DFT results

Within DFT-r2SCAN, FeSbS [P21/c] is found to have a shear modulus of 105 GPa and a Young's modulus of 247 GPa. TiIrZn [P-3m1] was studied in DFT-r2SCAN, where its shear modulus equals 62 GPa and its Young's modulus equals 167 GPa.